First-principles data

Compound & Functional & Result \\
\hline
ligand redistribution GeH$_4$(g) + AlI$_3$(g) → GeH$_3$I(g) + AlHI$_2$(g) & ωB97X-D3(BJ) & first reactant's reacting Ge–H bond length 1.53 Å; Mayer bond order of the first reactant's reacting germanium–hydrogen bond 0.96; atomic charge of Ge in the first reactant from Hirshfeld population analysis 0.24 e; d(Al–I) of the reacting bond in the second reactant 2.43 Å; MBO(Al–I) for the reacting bond in the second reactant 1.29; Hirshfeld charge of the aluminum atom in the second reactant 0.35 e \\
formation of RhH(GeH$_3$)Cl(CO)$_2$ from RhCl(CO)$_2$ and GeH$_4$ by gas-phase oxidative addition & ωB97X-D3(BJ) & distance in the product between the formerly bonded Ge and H atoms 2.12 Å; product Mayer bond order for the broken germanium–hydrogen bond 0.16; Rh-Ge distance in the product (new bond) 2.40 Å; Rh-Ge Mayer BO (bond formed, product) 0.86; Rh-H distance in the product (new bond) 1.56 Å; Rh-H Mayer BO (bond formed, product) 0.78 \\